1. ordered Mg0.5Zn0.5S (space group Pmc21, orthorhombic): the Wannier-Mott model (on r2SCAN's masses and permittivity) computed exciton binding energy Eb accounted for in the optical band gap 0.12 eV